* Mg2Rh2PdSn4 (P3m1): r²SCAN volume 20.8 Å³ per atom
* Rb4TiO4 (P-1): r²SCAN volume 21.4 Å³ per atom
* CrB-type ScSi: r²SCAN volume 18.1 Å³ per atom
* LaCO (C2/m): r2SCAN+rVV10 volume 17.0 Å³ per atom